Ni (Fm-3m), freestanding 1.73 nm (100) film, number of atomic layers N = 10
functional: RPBE on rescaled PBEsol geometries
remark: a lower magnetic state may have been missed
largest atomic magnetic moment: 0.74 μB
lowest atomic magnetic moment (negative if opposed to the largest): 0.64 μB
net sum of the atomic magnetic moments (per 10-atom cell): 6.74 μB

Co (P63/mmc), freestanding 1.19 nm (0001) film, slab of 6 atomic layers, ordered N adlayer (9.6 atoms/nm²) on the top surface
functional: PBEsol
largest atomic magnetic moment: 1.70 μB
lowest atomic magnetic moment (negative if opposed to the largest): -0.04 μB
net sum of the atomic magnetic moments (per 13-atom cell): 17.43 μB